Calculated properties

Calculations on calcium dicarbide in #136 with B1WC yield a theoretical E_g (direct) of 3.550 eV.